Calculated properties

At the r²SCAN level, Mg3OsH6 [Cmc21, orthorhombic] shows a net magnetic moment μ of 0.00 μB/atom.
At the r2SCANh level, Li2CoCrO4 [Imma, orthorhombic] shows a volume of 8.2 Å^3/atom.
At the r²SCAN level, MoAl3 [Immm, orthorhombic] (ISPIN = 1) shows an enthalpy of formation of -0.29 eV/atom.
At the r²SCAN level, VCoAl5 [P4/mmm, tetragonal] shows a shear modulus G of 80 GPa and a modulus of elasticity in tension of 196 GPa.
At the r2SCAN+U level, K2FeBr4 [P-1, triclinic] (remark: the magnetic order is undecided) shows a largest local moment of 3.54 μB, a spontaneous magnetization of 0.00 T and an energy change from FM to the most stable non-FM ordering of 0.0 meV per magnetic atom.
According to r2SCAN+rVV10, Nb3Se2I4 [Cc, monoclinic] has an energy above the convex hull of competing phases of 79 meV per atom.
At the r2SCAN+U level, VF3 (vanadium trifluoride) [Fd-3m, cubic] shows a net magnetic moment μ of 0.50 μB/atom.
According to r2SCAN+D4, (C4N2Cl4)(Cl2) [C2/m, monoclinic] has a computed band gap of 2.73 eV.
According to r²SCAN, AgMo6S8 [R-3] has a net magnetic moment μ of 0.00 μB/atom.
At the r2SCAN+rVV10 level, Ba3In2O5Cl2 [I4/mmm, tetragonal] shows an O-p weight at the VB edge of 92 %.
According to r²SCAN, Cu3In3SiSe8 [P-4, tetragonal] has an ε_elec from r2SCAN of 8.86.
According to r²SCAN, LiBa2ScO4 [P4/mmm, tetragonal] has an enthalpy of formation of -2.92 eV/atom.
According to r²SCAN, RbKAgMgF6 [P4mm, tetragonal] has an enthalpy of formation of -2.78 eV/atom.
According to GGA-PBE, Ta3V2Ru5 [P2/m, monoclinic] has a net magnetic moment μ of 0.00 μB/atom.
According to r²SCAN, TiCoH4 [Cmcm, orthorhombic] has a net magnetic moment μ of 0.00 μB/atom.
At the LDA level, CaBeSi [P63/mmc, hexagonal] (compare: mixture) shows a computed LDA band gap of 0.00 eV.